Simulation summary

Q: What does PBEsol ΔSCF on r2SCAN+rVV10 geometries give for a surface Ti atom (bonded to 5 N, and to As of the adsorbate; 0.1 Å below the adsorbate-free surface's top heavy atom) beside intact adsorbed AsH3 on pristine TiN(100) (0.86 nm⁻² coverage) (remark: its lab check passed, but had no case like this)?
A: The XPS chemical shift of Ti 2p3/2 from the substrate component is 0.01 eV.